First-principles data

When Cd4HgZnSe6 in #156 is calculated with r2SCAN, the calculated band gap is 0.63 eV.

When HfZrMoS6 in #163 is calculated with HSE06+D3(BJ), the calculated band gap is 0.00 eV.

We ran EV93 on C4H9NO4Se in #7 (at 2 GPa) and found that its calculated band gap is 3.91 eV.

When ordered Ba0.25Ca0.75Se in #65 (on the lattice of BaCa3S4) is calculated with LDA, the calculated band gap is 1.46 eV.